Computed values

formula, space group, case, functional, remark, result
monoclinic HfO₂, P2₁/c, "pair made of W on the Hf site and the O self-interstitial (W_Hf–Oᵢ), net charge 0 e", r²SCAN, such values missed their lab check, "defect-induced change in the 1s binding energy of one oxygen atom 3.0 Å from the center of the defect (initial-state model, relative to the perfect crystal) 0.25 eV; defect-induced change in the 1s binding energy of one oxygen atom 3.1 Å from the center of the defect (initial-state model, relative to the perfect crystal) 0.07 eV; oxygen 1s initial-state core-level shift (CLS) in binding energy with respect to the pristine crystal, for the one atom with the lower value among 2 inequivalent types 3.2 Å from the center of the defect -0.15 eV; initial-state O 1s core-level shift (CLS, binding-energy scale) from pristine bulk for one atom in the shell 3.2 Å from the defect center, higher in value of the shell's 2 site classes -0.02 eV; defect-induced change in the 1s binding energy of one oxygen atom 3.3 Å from the center of the defect (initial-state model, relative to the perfect crystal) -0.08 eV; defect-induced change in the 1s binding energy of one oxygen atom 3.4 Å from the center of the defect (initial-state model, relative to the perfect crystal) -0.15 eV"
α-quartz SiO2, P3221, "Au on Si's site, charge -1", r²SCAN, such values missed their lab check, "defect-induced change in the 1s binding energy of one oxygen atom 1.0 Å from the center of the defect (initial-state model, relative to the perfect crystal) -1.45 eV; oxygen 1s initial-state core-level shift (CLS) in binding energy with respect to the pristine crystal, for the one atom with the lower value among 2 inequivalent types 2.3 Å from the center of the defect -1.54 eV; initial-state O 1s core-level shift (CLS, binding-energy scale) from pristine bulk for one atom in the shell 2.3 Å from the defect center, higher in value of the shell's 2 site classes -1.48 eV; defect-induced change in the 1s binding energy of one oxygen atom 2.8 Å from the center of the defect (initial-state model, relative to the perfect crystal) -0.71 eV; defect-induced change in the 1s binding energy of one oxygen atom 2.9 Å from the center of the defect (initial-state model, relative to the perfect crystal) -1.66 eV; oxygen 1s initial-state core-level shift (CLS) in binding energy with respect to the pristine crystal, for the one atom with the lower value among 2 inequivalent types 3.1 Å from the center of the defect -0.98 eV"
baddeleyite (ZrO₂), -, "As on the O site (As_O), charge state +1, at the O site coordinated by 3 Zr at 2.05–2.16 Å", r²SCAN, such values missed their lab check, "defect-induced change in the 1s binding energy of one oxygen atom 4.5 Å from the center of the defect (initial-state model, relative to the perfect crystal) 0.45 eV"
monoclinic ordered Hf₀.₅Zr₀.₅O₂, Pc, "N interstitial (Nᵢ), polar o-phase, (001) planes stacked Hf/Zr/Hf/Zr, q = -3, O site with 2 × d(Zr–O) of 2.04–2.16 Å and 1 × d(Hf–O) of 2.13 Å", r²SCAN, "such values missed their lab check; metastable, as the same atoms form a lower defect", "defect-induced change in the 1s binding energy of one oxygen atom 1.2 Å from the center of the defect (initial-state model, relative to the perfect crystal) -1.22 eV; oxygen 1s initial-state core-level shift (CLS) in binding energy with respect to the pristine crystal, for the one atom with the lower value among 2 inequivalent types 2.8 Å from the center of the defect -0.46 eV; initial-state O 1s core-level shift (CLS, binding-energy scale) from pristine bulk for one atom in the shell 2.8 Å from the defect center, higher in value of the shell's 2 site classes -0.37 eV; defect-induced change in the 1s binding energy of one oxygen atom 2.9 Å from the center of the defect (initial-state model, relative to the perfect crystal) -0.49 eV; oxygen 1s initial-state core-level shift (CLS) in binding energy with respect to the pristine crystal, for the one atom with the lower value among 2 inequivalent types 3.1 Å from the center of the defect -0.67 eV; initial-state O 1s core-level shift (CLS, binding-energy scale) from pristine bulk for one atom in the shell 3.1 Å from the defect center, higher in value of the shell's 2 site classes -0.54 eV"